Computed values

MgCr$_5$S$_8$ in I-4m2, No. 119, neutral Mg self-interstitial, 28-atom cell by HSE06 => density of states within about 0.4 eV of the Fermi energy 0.049 states/eV per atom, near-E$_F$ spin polarization 99.21 %, cell spin magnetic moment 34 μB, largest atomic spin magnetic moment 3.624 μB
IrPdSi$_2$ in P2$_1$/m, No. 11, (001) surface plane, 12.1 Å film by PET-OMat-S (machine-learned potential) => surface formation energy 1.68 J m-2
BaCaAg2As2 in P-3m1, Au substituting for Ag, 1 in 8 by r2SCAN => energy of substitution -0.35 eV
ZrTiFe2 in P4/mmm, neutral Zr vacancy, 32-atom cell by r2SCAN+SOC (remark: doubtful: the average over energy may be far from the value at the Fermi level itself, and can even change the other way) => density of states within about 0.4 eV of the Fermi energy 0.489 states/eV per atom
Zr$_5$Ga$_2$C$_3$ in C2/m, No. 12, Ge substituting for Ga, 1 in 6 by LDA => density of states within about 0.4 eV of the Fermi energy 0.318 states/eV per atom
Ra$_2$IrNiO$_6$ in Fm-3m, No. 225, neutral O vacancy, 30-atom cell, from the pure elements by HSE06 (remark: doubtful: it includes the strain energy of another functional's geometry) => ΔE$_f$ 2.86 eV
EuIrSn$_2$ in Cmcm, No. 63, (010) surface plane, 5.5 Å film by HISS => calculated bandgap 0.00 eV
Fe$_2$PtNi in R-3m, No. 166 by PBEsol => mean atomic volume 12.3 Å³/atom